{"formula": "HCl-exposed β-Si3N4(0001) with 6.0 OH/nm² and 6.0 NH/nm², after 2.7 HCl/nm² had adsorbed", "case": "cell area 1.50 nm²", "xc": "rev-vdW-DF2//r²SCAN+rVV10", "remark": "a rebuilt layer, which a real surface needn't reach; the starting surface has a lower form", "shift of the vacuum level from the unmodified surface (against the potential deep in the slab) [eV]": -0.89}
{"formula": "α-cristobalite SiO2(101) with 4.9 single silanols per nm²", "case": "Al atom (in C3H11AlNO3; bonded to H, O and N, and to O of the surface) of the adsorbed product of the step O-AlH2(NMe3)* + O3 → O-AlH(NMe3)(OOOH)* (earlier: AlH3(NMe3) binds at O-H and loses H as H2), coverage 0.61 per nm²", "xc": "r²SCAN ΔSCF on r²SCAN+rVV10 geometries", "remark": "its lab check passed, but had no case like this; its calibration, in a metal, may not carry over; the product may have lower forms", "core-level Al 2p3/2 binding energy (from the vacuum level of the adsorbate-free surface, calibrated to one measured line) [eV]": 79.99}
{"formula": "NH2* + O* → NH* + OH* on RuAl(110) (Al/Ru termination)", "xc": "RPBE//rev-vdW-DF2", "remark": "not checked against measurements", "reaction energy (each species adsorbed separately) [eV]": 0.15}
{"formula": "the gas-phase dissociation Co(acac)(CO) → Co(CO) + acac", "case": "acac: acetylacetonato", "xc": "ωB97M-V//ωB97X-D3(BJ)", "remark": "not checked against measurements; spin-contaminated", "bond dissociation energy at 0 K [eV]": 4.51}
{"formula": "alpha-aluminum oxide", "case": "molybdenum interstitial defect, spin magnetic moments of 1 and 0 μB in charge states +1 and 0, respectively", "xc": "HSE06 hybrid DFT", "mass-weighted displacement ΔQ between the charge states (+1/0) [amu^½ Å]": 0.98, "largest displacement of an atom between the charge states (+1/0) [Å]": 0.07}
{"formula": "a-InGaZnO4", "case": "reaction Zn-O + NH3 → Zn-NH2 + H-O of one molecule with one Zn-O bond, at one 1.95 Å bond picked for a low transition state and for a low product, with the attacked Zn bonded to 4 O, and the leaving O to 2 Zn, 1 Ga and 1 In at angles of 90°, 104° and 157° to the bond", "xc": "transition-state theory on r²SCAN+rVV10", "remark": "not checked against measurements; a learned potential made the glass; other bonds change too; includes the molecule's move from another atom, where it may react more easily; rough, as the saddle's unstable mode wasn't resolved; the attacked bond doesn't fully break; a higher saddle may lie on the way; no tunnelling or back reaction", "log10 of the prefactor in s⁻¹ (including the zero-point term, 25 °C)": 13.6, "log10 of the prefactor in s⁻¹ (including the zero-point term, 400 °C)": 13.2, "log10 of the prefactor in s⁻¹ (including the zero-point term, 900 °C)": 13.2}
{"formula": "bare (111)-oriented palladium surface", "case": "C atom (in C2H6Al; bonded to 3 H and Al) of the adsorbed product of the step AlMe3 → AlMe2* + Me*, surface coverage 0.95 nm⁻²", "xc": "r²SCAN ΔSCF on r²SCAN+rVV10 geometries", "remark": "its lab check passed, but had no case like this; the product may have lower forms", "core-level C 1s binding energy (from the Fermi level, calibrated to one measured line) [eV]": 283.27}
{"formula": "antipolar orthorhombic (Pbca) ZrO2 co-doped with 6.25 cat.% Ca and 12.5 cat.% Nb", "case": "unstressed, disorder represented by a single Zr26Nb4Ca2O64 quasirandom cell", "xc": "HSE06 on r²SCAN+rVV10 geometries", "remark": "not checked against measurements", "calculated band gap (counting any defect levels) [eV]": 4.21}
{"formula": "monoclinic ZrO2(010) between TiN(001) electrodes with 5.5 more O per nm²", "case": "O atom (bonded to 3 Zr at 2.10 to 2.26 Å and 1 Y at 2.25 Å; bonded to the added Y; 4.5 Å into the monoclinic ZrO2(010) from the electrode's outer plane) at Y on Zr's site (2.9 Å into the monoclinic ZrO2(010) from the electrode's outer plane) in a stack", "xc": "r2SCAN meta-GGA", "remark": "one small model of the interface", "Bader charge of O (ground state) [e]": -1.37, "gain of electrons on the atom with a core hole (in the bands within about 1 eV of the Fermi level)": 0.00}
{"formula": "a-In-Ga-O (cation ratio In:Ga = 2:1)", "case": "In atom (bonded to 7 O at 2.15 to 2.60 Å), quenched structure 5, no defects", "xc": "r2SCAN meta-GGA", "remark": "such values missed their lab check, which had only other elements; a learned potential made the glass", "quadrupole coupling C_Q of ¹¹⁵In [MHz]": 206, "field-gradient asymmetry η": 0.26}
{"formula": "[Ce(H2O)8]3+ + C2H6O2 = [Ce(C2H6O2)(H2O)6]3+ + 2 H2O (aqueous)", "case": "ligand, in any protonation state: ethylene glycol", "xc": "r²SCAN-D4/SMD//B3LYP-D4 with no outer waters", "remark": "the same calculation in ωB97M-V/SMD missed its lab check; the method's mean absolute error on like measurements is 10.1 log units; Ce's f orbital was held fixed, which can move it by several kJ/mol", "log10 of the binding constant at 25 °C": -0.4}
{"formula": "monolayer MgBr2 on monolayer SnSe2 (parallel, AbC AbC stacking)", "case": "stacking order: bottom → top, anions: uppercase, in-plane lattices: strained to match", "xc": "r²SCAN+rVV10", "remark": "not checked against measurements", "valence band maximum relative to the vacuum above (at 0.25 of the way from Γ to M) [eV]": -6.224, "share of the valence band maximum on layer 1 from the bottom [%]": 100, "share of the valence band maximum on layer 2 from the bottom [%]": 0.00, "conduction band minimum relative to the vacuum above (at M) [eV]": -5.108, "share of the conduction band minimum on layer 1 from the bottom [%]": 99, "share of the conduction band minimum on layer 2 from the bottom [%]": 1}
{"formula": "H-terminated Ge(001)-(2×1)", "case": "neutral N atom on Ge's site, surface supercell of 1.28 nm²", "xc": "r²SCAN+rVV10", "remark": "this method missed its lab check; may include the trapping of the dopant's carrier", "segregation energy from the ninth atomic layer to the top atomic layer (negative if favourable) [eV]": -1.48, "segregation energy from the ninth atomic layer to the third atomic layer (under a dimer row) (negative if favourable) [eV]": -0.59, "segregation energy from the ninth atomic layer to the fourth atomic layer (under a dimer row) (negative if favourable) [eV]": -0.33, "segregation energy from the ninth atomic layer to the sixth atomic layer (negative if favourable) [eV]": -0.03, "segregation energy from the ninth atomic layer to the top atomic layer, with that site's H gone to the gas as ½ H2 (negative if favourable) [eV]": -1.20}
{"formula": "cobalt (Co)", "sg": "Fm-3m", "case": "He–vacancy complex, spin-polarized, FM order", "xc": "RPBE", "remark": "not checked against measurements", "log10 of the vacancies per host atom needed to trap half of the He (100 °C)": -33.2, "log10 of the vacancies per host atom needed to trap half of the He (400 °C)": -18.3, "log10 of the vacancies per host atom needed to trap half of the He (800 °C)": -11.5}
{"formula": "disilicon dinitride oxide (Si2N2O)", "sg": "Cmc21", "case": "hydrogen interstitial defect paired with a nitrogen antisite on the oxygen site, lowest-energy configuration for each charge state", "xc": "HSE06 hybrid DFT", "remark": "the pair may not be bound; not checked against measurements", "transition level above valence band (0/-2) [eV]": 5.49, "pressure coefficient of the transition level's height above the valence band (0/-2) [meV/GPa]": 31, "pressure coefficient of the transition level's depth below the conduction band (0/-2) [meV/GPa]": 27}
{"formula": "4H-silicon carbide", "sg": "P63mc", "case": "phosphorus atom occupying a carbon lattice site paired with a fluorine atom occupying a carbon lattice site, 4H polytype, charge +1, spin 1/2, on the quasi-cubic site of C and the quasi-cubic site of C, about C1 symmetry, nucleus: F with 1 Si at 1.63 Å, part of the defect, 2.23 Å from the atom with the most spin", "xc": "r²SCAN on HSE06 geometries", "remark": "in a test radical the isotropic part was over 25% off the all-electron value", "isotropic ¹⁹F hyperfine coupling a [MHz]": 562, "axial ¹⁹F hyperfine coupling b (A∥ = a + 2b) [MHz]": 51.6}
{"formula": "Al(CH3CH(CH2)CH3)2I adsorbed on Al/Cu-terminated θ-CuAl2(101)", "xc": "rev-vdW-DF2", "remark": "some starts fell apart, so it may be short-lived", "Al-I bond length within the adsorbate [Å]": 2.85}
{"formula": "LiF(100)", "case": "ligand transfer F* + AlCl(CH3)2 → Cl* + AlF(CH3)2, which hands Cl to a top Li atom (originally bonded to 5 F), 1.18 nm² cell", "xc": "ωB97M-V//r²SCAN+rVV10", "remark": "not checked against measurements", "adsorption energy before reaction (negative if bound) [eV]": -1.38, "reaction energy (from the separated reactants to the separated products) [eV]": 0.04}
{"formula": "3C-SiC (space group F-43m) doped with 3.0×10²¹ cm⁻³ O occupying 6.25% of the Si sites", "case": "periodically arranged neutral dopants, cell fixed to the undoped r2SCAN one, site point group mm2, spin-orbit interaction omitted", "xc": "TASK on r²SCAN geometries", "remark": "not checked against measurements", "shift on doping of the lowest level into which the valence band edge splits (majority spin) [eV]": -0.280, "spectral weight of the lowest level into which the valence band edge splits (majority spin) [%]": 29, "shift on doping of the second-lowest level into which the valence band edge splits (majority spin) [eV]": 0.004, "spectral weight of the second-lowest level into which the valence band edge splits (majority spin) [%]": 30, "shift on doping of the third-lowest level into which the valence band edge splits (majority spin) [eV]": 0.079, "spectral weight of the third-lowest level into which the valence band edge splits (majority spin) [%]": 15}
{"formula": "an extra Mo atom in amorphous ZrSiO4", "case": "charge +1, Fermi level at mid-gap, mean over cells' lowest sites", "xc": "PBEsol on r²SCAN geometries", "remark": "not checked against measurements; a learned potential made the glass", "solution energy (against bulk Mo) [eV]": 2.94, "solution energy (against a free Mo atom) [eV]": -4.18}
{"formula": "tantalum nitride (TaN)", "sg": "P-62m", "case": "beryllium atom occupying a nitrogen lattice site", "xc": "PBEsol on r²SCAN geometries", "remark": "not checked against measurements; may not be converged with the cell's size", "solution energy (against bulk Be and N2) [eV]": 5.24}
{"formula": "N on O's site near the interface of Al2O3 on Al0.25Ga0.75N(0001)", "case": "1.1 Å into the amorphous Al2O3 from interface 2, the N face, (000-1), of Al0.25Ga0.75N against Al2O3, at a site bonded to 3 Al", "xc": "HSE06 hybrid DFT", "remark": "one site in one model", "net spin moment (charge state 0) [μB]": 1, "length of the N atom's shortest bond, to Al (charge state 0) [Å]": 1.854, "intrinsic atomic orbital (IAO) charge of the N atom (charge state 0) [e]": -0.74, "largest Hirshfeld spin of one atom, on N (charge state 0) [μB]": 0.73}
{"formula": "reaction Al(CH3CH(CH2)CH3)3* → Al(CH3CH(CH2)CH3)2* + CH3CH(CH2)CH3* on Al/Sc-terminated Al3Sc(111) precovered with 2.0 (MeCp) per nm²", "case": "A = 2.03 nm²", "xc": "optB88-vdW//rev-vdW-DF2", "remark": "the same calculation in rev-vdW-DF2 missed its lab check on clean surfaces' barriers; the surface itself rearranges", "activation barrier from the adsorbed reactant [eV]": 0.38}
{"formula": "h-boron nitride", "sg": "P63/mmc", "case": "boron-site vacancy paired with a silicon atom occupying a boron lattice site, at the measured lattice, charge -1, spin 1/2, about C1 symmetry, nucleus: B with 3 N at 1.40 to 1.47 Å, 1.4 Å from the atom with the most spin", "xc": "r²SCAN on HSE06 geometries", "quadrupole coupling eQVzz/h of ¹¹B [MHz]": 3.59, "net spin on the atom (in its Voronoi cell) [electrons]": -0.005}
{"formula": "Ti(NMe2)4 adsorbed on Ge(100)-(2×1), with one OH and one H on each dimer, and every OH on the same side of the row", "case": "undissociated, 0.78 molecules/nm²", "xc": "r²SCAN+rVV10", "remark": "at best metastable, as a reacted form is lower in r2SCAN+rVV10", "shortest bond from adsorbate Ti to surface O [Å]": 2.07, "shortest bond from adsorbate N to surface Ge [Å]": 2.02, "largest change in Ti-N bond length on adsorption [Å]": 0.275, "largest change in C-N bond length on adsorption [Å]": 0.033, "largest change in C-H bond length on adsorption [Å]": -0.011}
{"formula": "gas-phase dissociation CoCp(PMe3)⁺ → Co(PMe3) + Cp⁺", "xc": "ωB97M-V//ωB97X-D3(BJ)", "remark": "not checked against measurements; a ground state's spin is unsure; spin-contaminated", "dissociation energy at 0 K [eV]": 6.45}
{"formula": "α-AlF3(01-12) (CN = 5 site)", "case": "reaction Al* + 3 F* + 3 Hacnac(g) → Al vacancy + Al(acnac)3(g) + 3 HF(g) (acnac = 4-iminopent-2-en-2-olate) at a top Al atom (originally bonded to 5 F), cell area 1.92 nm²", "xc": "r²SCAN+rVV10", "remark": "this method missed its lab check on which materials etch", "overall reaction energy per atom removed [eV]": 5.27}
{"formula": "wurtzite AlN", "sg": "P63mc", "case": "Fe on Al's site, net spin 4 μB at charge +1 and 5 μB at charge 0", "xc": "r²SCAN + one-dimensional multiphonon theory with HSE06 coupling", "remark": "near or past the s-wave limit, so it only shows fast capture; such values missed their lab check badly, and real capture can be far faster", "direct multiphonon capture cross-section at 300 K (hole capture at charge 0) [cm²]": 2.8e-14}
{"formula": "Cl-doped Zn2SnO4 (P4122) with 1.56% of the O sites substituted (7.7×10²⁰ cm⁻³)", "case": "periodic array of neutral dopants, site beside 3 Zn and 1 Sn, at the undoped r2SCAN lattice, site symmetry 1", "xc": "r2SCAN meta-GGA", "remark": "not checked against measurements", "mean nearest-neighbor distance of Cl [Å]": 2.432, "shortest nearest-neighbor distance of Cl [Å]": 2.367, "longest nearest-neighbor distance of Cl [Å]": 2.480, "displacement of Cl from the lattice site [Å]": 0.34, "mean nearest-neighbor distance of the replaced atom in the undoped host [Å]": 2.042}
{"formula": "adlayer of IrCp on Ir(100)", "case": "A = 1.86 nm²", "xc": "r²SCAN+rVV10//rev-vdW-DF2", "remark": "not checked against measurements", "mean formation energy per adsorbate (3.8 per nm², against Ir(s), CH4(g) and H2(g)) [eV]": 5.00, "mean formation energy per adsorbate (4.3 per nm², against Ir(s), CH4(g) and H2(g)) [eV]": 5.27, "mean formation energy per adsorbate (4.8 per nm², against Ir(s), CH4(g) and H2(g)) [eV]": 5.56}
{"formula": "rutile titanium dioxide", "sg": "P42/mnm", "case": "iridium atom occupying a titanium lattice site, spin magnetic moments of 0 and 1 μB in charge states -1 and -2, respectively", "xc": "HISS", "remark": "depends on the cell's size; such values missed their lab check", "vertical photoionization energy (electron release from charge -2) [eV]": 1.86}
{"formula": "polar orthorhombic Hf0.5Zr0.5O2 (space group Pca2_1) with 6.25% of the cations replaced by Al and 6.25% by Ta", "case": "ε = 0% (biaxial), (001) film, Hf14Zr14Al2Ta2O64 SQS supercell, uniform P reversal, oxygen moving across the cation planes via a Pbcm structure", "xc": "DFT-LDA", "remark": "not checked against measurements", "switching barrier [meV per formula unit]": 143.0, "energy of the reversed state relative to the start, with the dopants left in place [meV per formula unit]": 3.5, "spontaneous polarization (half the charge switched along c) [μC/cm²]": 72.5}